crystal & space group & case & theory & work function [eV] \\
\hline
TiPtSi₂ & #26 & (010) surface, 13.3 Å slab & GGA-PBE & 4.68 \\